Calculations on cubic Ba₂ZnSbO₆ (Fm3̄m) with SevenNet-0 (machine-learned potential) yield an energy of formation of -1.98 eV per atom.
With WC, we obtain for monoclinic ordered InI₀.₅Br₀.₅ (C2/m) a computed band gap of 0.00 eV.
Calculations on LiAgIn2Te4 (I-4) with PBEsol (remark: doubtful) yield a static permittivity of 11.8.
Calculations on trigonal ordered Sn₀.₂Si₀.₈C (P3m1) with r2SCAN yield a lattice constant a of 3.175 Å, a lattice constant c of 13.08 Å, a density of 4.235 g/cm³ and a mean distance to the nearest neighbour of 1.900 Å.
With PBEsol, we obtain for Tl2HgTe2 (P21/m) an energy of formation of -0.09 eV per atom.
With PET-MAD-S 1.6 (machine-learned potential), we obtain for SnGeTe4 (P-42c) an elastic constant C44 of 16.72 GPa, a highest zone-centre vibration of the computed cell of 251.4 cm⁻¹, a Poisson's ratio (Hill average) of 0.293, a longitudinal speed of sound in a polycrystal of 2.447 km/s, a transverse speed of sound in a polycrystal of 1.324 km/s and an elastic Debye temperature of 132.4 K.
With PBEsol, we obtain for orthorhombic LaCuGa₂Al (Imm2) a resistivity at 300 K of 16.5 μΩ cm.
Calculations on cubic LaAu₄Pd (F4̄3m) with PBEsol (remark: without LO-TO splitting) yield a top optical phonon of 226 cm⁻¹.
With GW (G0W0@r2SCAN), we obtain for tetragonal HfZr₂TiO₈ (P4̄2m) a computed smallest direct gap of 5.385 eV.
Calculations on monoclinic ordered Ba₂Se₀.₅S₂.₅ (Cm) with r2SCAN+D3(BJ)-ATM yield an energy of formation of -1.94 eV per atom.
With LDA, we obtain for rhombohedral Sr₂AgCu (R3m) (remark: doubtful) a mean Fermi velocity of 4.622 10⁵ m/s.
With r2SCAN, we obtain for Y2CF2 (P-3m1) (remark: without LO-TO splitting) a top optical phonon of 550 cm⁻¹.